DFT results

vdW-DF3-opt1 predicts that Na3LiS4 (C222) has an energy of mixing from LiS and NaS in the I4/mmm structure of 11.85 meV/atom.